First-principles data

Crystal; Symmetry; Case; Method; Remark; Magnetic moment [μB per atom]; measured
H4MnO2Cl2; C2/m; -; PBEsol; not the ground state; 0.56; -
silver (Ag); -; slab cut parallel to the (0001) plane, thickness ≈ 14 Å, Rh substituted for the outermost Ag; PW91; doubtful; 0.23; -
IrCo2Ni (110); Pmmm; thickness t = 4.2 Å; PBE; not the ground state; 1.21; -
cobalt (Co); Fm-3m; (110) face, thickness t = 4.9 Å; PBE; -; 1.75; -
L10 FePt; P4/mmm; (110) surface, 5.7 Å film; LDA; -; 1.67; -
Ni2SbPS6; P31m; 2D sheet, 2L; rev-vdW-DF2; -; 0.20; -
NbCrN2; P3m1; -; optB86b-vdW; -; 0.36; -
manganese aluminum germanide (MnAlGe); -; slab cut parallel to the (100) plane, thickness: approx. 10 Å; PBE; -; 0.77; -
KNi2S2 (101); I4/mmm; thickness t = 11.0 Å; PBE; -; 0.24; -
CrTiHfN3; Imm2; -; r2SCAN; -; 0.37; -
CoNiAl2; P4/mmm; (110) surface, 10.2 Å film; PBE; -; 0.06; -
B2 VFe (110); -; thickness t = 4.0 Å; PBEsol; -; 0.01; -
Fe2Co; -; slab cut parallel to the (001) plane, ≈12-Å-thick layer, film plane {110} in the underlying cubic frame; PBE; -; 2.34; -
CoAg; P-6m2; (11-20) surface, 9.3 Å film; WC; doubtful; 0.88; -
MnTiAsSb (11-20); P3m1; thickness t = 3.7 Å; PBE; -; 1.10; -
MnRh (110); Pm-3m; thickness t = 4.2 Å; LDA; -; 1.87; -
L12 Ni3Fe (111); Pm-3m; thickness t = 6.1 Å; PBE; -; 1.29; -
D019 Fe3Ge (0001); -; thickness t = 8.3 Å; LDA; -; 1.51; -
ferrous chloride (FeCl2); R-3m; 2D sheet, 3L; PW91; -; 1.33; -
Ba2SrCo3O6; C2; -; PBE; -; 0.75; -
Mo2Co2Ni (110); I4/mmm; thickness t = 3.7 Å; LDA; -; 0.66; -
Mn2P2As3Cl3; P31m; -; PBE; -; 0.86; -
Fe5Co2Pd3; P4/mmm; -; PBEsol; -; 1.87; -
tetragonal Mn2As; P4/nmm; -; PBEsol; -; 1.67; -
SnMgTiTe4; R3m; 2D sheet, 1L; rev-vdW-DF2; -; 0.07; -
bcc Fe; Im-3m; -; WC; -; 2.19; saturation moment per atom = 2.2 μB (bcc, 0 K)
CsErSe4; P4/nbm; -; PBEsol; not the ground state; 0.45; -
PtFe3; -; slab cut parallel to the (111) plane, thickness ≈ 8 Å, Pd substituted for the outermost Pt; r2SCAN; -; 2.30; -
NiCu; P-6m2; -; r2SCAN; -; 0.12; -
PbO-type iron telluride; -; 2D sheet, 4L; PBE+D3(BJ); -; 0.99; -
FeCoPd2 (110); Pmmm; thickness t = 6.6 Å; r2SCAN; -; 1.52; -
C40 vanadium disilicide (0001); P6222; thickness t = 10.5 Å; LDA; -; 0.08; -